Simulation summary

r2SCAN+rVV10 gives AuSn3Te2 in #139 a closest Au–Sn contact distance of 2.76 Å and a closest Sn–Te contact distance of 3.06 Å.

r2SCAN+rVV10 predicts that BaAg2BiP in #129 has a (ρλ)_max (worst transport axis) of 256 ×10⁻¹⁶ Ω m².

DFT (r2SCAN) gives Sr2Rh2CuGe3 in Amm2 a K0 of 89 GPa.

DFT (r2SCAN) gives Sc6NbTe2 in #189 a total magnetic moment per atom of 0.00 μ_B/atom.

r2SCAN+rVV10 predicts that K2Cu2PuSe4 in #12 has an effective hole mass parallel to b of 0.54 m_0 and a mh* (∥ a) of 4.6 m_0.

r2SCAN+rVV10 predicts that C12H10Cl2N2S2 in #9 has a valence-band hole effective mass at an angle of 10° to a of 3.4 m_0 and a hole effective mass at 10 degrees from the direction perpendicular to the ab plane of 7.0 m_0.

r2SCAN+rVV10 gives MgSc2I6 in C2/m an average QTAIM atomic volume of Mg of 6.4 Å³, an average QTAIM atomic volume of Sc of 13.4 Å³ and an average QTAIM atomic volume of I of 45.0 Å³.

r2SCAN + spin-orbit coupling predicts that NH4La(C2O4)2 in #14 has a valence-band spin splitting of 0.00 meV, a spin-splitting coefficient αVB of 0.00 eV Å, a conduction band spin-splitting energy of 0.00 meV and a CB spin-splitting coefficient α of 0.00 eV Å.